{"compound": "individual Bi atom on the (111) surface of Pd", "method": "transition-state theory on RPBE with PBEsol's prefactor", "remark": "the same calculation in r2SCAN+rVV10 missed its lab check on barriers; the slab's magnetism may be an artefact; only a scale, as the barrier is under 3 kT", "rate per path of hopping in the easiest direction (250 °C) [s⁻¹]": 1.5e+11, "rate per path of hopping in the easiest direction (400 °C) [s⁻¹]": 2.5e+11}